Simulation summary

compound  method  remark  formation energy when neutral (from fcc Pd) [eV]
palladium ad-atom on a single freestanding sheet of 2H-phase WSe<sub>2</sub>  HSE  a hybrid suits the metal reservoir poorly; not checked against measurements  1.60